Calculated properties

* (110)-oriented Zr2PdAl surface [P4/mmm], d_slab = 10.6 Å: HSE12s E_vac − EF 3.8 eV
* Hf3Cr2N5 [I4/mmm], (110) surface, 8.8 Å film: r2SCAN E_vac − EF 2.6 eV
* (001)-oriented AgSn4Sb5 surface [I4/mmm], d_slab = 15.0 Å: PBEsol (remark: doubtful) E_vac − EF 4.3 eV
* LiO2 [Pa-3], (001) surface, 12.0 Å film: r2SCAN+D4 E_vac − EF 5.4 eV
* HfAuN, (010)-oriented film, ~10 Å thick, indexed on the ordered crystal's axes, outermost Au replaced by Cu: HSE06 E_vac − EF 3.3 eV
* (110)-oriented Ir2CoPt surface [P4mm], d_slab = 5.7 Å: PBEsol E_vac − EF 5.4 eV
* Ba2MgAu [R3m], (11-20) surface, 9.5 Å film: HSE06 E_vac − EF 2.7 eV
* LaPdGe2Si [I4mm], (100) surface, 4.4 Å film: PBEsol E_vac − EF 4.3 eV
* (10-10)-oriented HfNi3Ge2 surface [P6_3/mmc], d_slab = 10.5 Å: r2SCAN+rVV10 E_vac − EF 4.8 eV
* (110)-oriented Hf5Te4 surface [I4/m], d_slab = 7.5 Å: PBEsol E_vac − EF 3.6 eV
* SrZn2, (10-11)-oriented film, thickness of about 14 Å, with substitution of the outermost Sr by Ca: r2SCAN E_vac − EF 3.0 eV
* (010)-oriented Y7Pt2Se2 surface [Imm2], d_slab = 15.1 Å: r2SCAN+SOC E_vac − EF 3.5 eV
* (110)-oriented ScTi2Fe3 surface [P4/mmm], d_slab = 12.5 Å: r2SCAN (remark: doubtful) E_vac − EF 4.2 eV
* (110)-oriented YGe3 surface [Cmcm], d_slab = 11.8 Å: HSE06 E_vac − EF 3.1 eV
* CaLa2Zn [Immm], (010) surface, 10.8 Å film: HSE06 E_vac − EF 2.7 eV
* (11-20)-oriented YIr2O6 surface [P-31m], d_slab = 5.2 Å: PBEsol (remark: not the ground state; doubtful) E_vac − EF 5.6 eV
* Ru2PtAl3, (101)-oriented film, approximately 11 Å thick, {310} in cubic notation: r2SCAN E_vac − EF 3.9 eV
* (100)-oriented Sr2Ca2Bi2S surface [I4/mmm], d_slab = 7.8 Å: HSE12 (remark: doubtful) E_vac − EF 3.2 eV
* (10-10)-oriented Ti2Sn surface [P6_3/mmc], d_slab = 16.3 Å: r2SCAN E_vac − EF 4.2 eV
* (110)-oriented Rh5CoAl4 surface [P4/mmm], d_slab = 6.3 Å: r2SCAN E_vac − EF 4.8 eV
* (010)-oriented Au2SnBi2 surface [P2_1/m], d_slab = 8.6 Å: OFR2 E_vac − EF 4.1 eV
* Ta2Mo3S5Se5 [Cm], isolated sheet, 1L: rev-vdW-DF2 (remark: doubtful) E_vac − EF 5.6 eV
* (110)-oriented CaY2Cu surface [P4/mmm], d_slab = 12.4 Å: HSEsol+SOC E_vac − EF 3.0 eV
* (11-20)-oriented Zr2W2C3 surface [R-3m], d_slab = 4.7 Å: HSE12s E_vac − EF 3.5 eV
* HfTaTi2Se8 [C2/m], isolated sheet, 2 layers thick: r2SCAN+D3(BJ) E_vac − EF 5.2 eV
* (010)-oriented Ti3Ir surface [Immm], d_slab = 8.8 Å: HSE03 E_vac − EF 4.5 eV
* FePt2Ni [I-4m2], (100) surface, 3.7 Å film: AM05 E_vac − EF 4.9 eV
* (001)-oriented Sc3Se surface [Cmcm], d_slab = 16.9 Å: r2SCAN E_vac − EF 3.2 eV
* NbSiC2 [Pmn21], (100) surface, 7.9 Å film: r2SCAN E_vac − EF 4.2 eV
* (110)-oriented Mn2NiAl3 surface [P4/mmm], d_slab = 7.8 Å: r2SCAN E_vac − EF 4.6 eV
* (110)-oriented Au7Ag2In2 surface [C2/m], d_slab = 6.2 Å: HISS (remark: doubtful: the cells may differ in a second way, such as a distortion that only some of them made, so their differences needn't come from the stated change) E_vac − EF 4.6 eV
* (10-11)-oriented Pt7Ag6 surface [R-3m], d_slab = 9.0 Å: LDA E_vac − EF 4.8 eV